DFT results

With r²SCAN, we obtain for an In atom (bonded to 5 O; 3.97 Å from the defect) at interstitial H (charge -1; as H on metal; nearest metals In at 1.9 Å, In at 1.9 Å, Ga at 3.2 Å, Ga at 3.2 Å and Zn at 3.3 Å) in amorphous InGaZnO4 of low density (4.75 g/cm³) (remark: such values missed their lab check, which had only other elements; a learned potential made the glass; usually not the lowest form at this charge; includes a lasting rearrangement of the glass) a ¹¹⁵In quadrupolar coupling constant C_Q of -235 MHz and a quadrupole asymmetry parameter η of 0.72.